DFT results

compound  space group  case  method  result
ordered In0.5Ga0.5Se0.5Te0.5  #160  -  vdW-DF2  average volume per atom 34.5 Å³ per atom
Cd3S2Se  #160  -  r²SCAN  formation energy -0.80 eV atom⁻¹
Sn2GeZnS4  #6  -  r2SCAN+rVV10  reciprocal of the direction-averaged inverse hole effective mass 0.593 m_e
LaZrAgN  #63  +2% biaxial strain in the (100) plane, other dimensions held  GGA-PBEsol  DOS near EF (about ±0.2 eV) 0.656 states/eV per atom; strain energy per atom 11.40 meV per atom; average in-plane stress (tensile positive) 4.751 GPa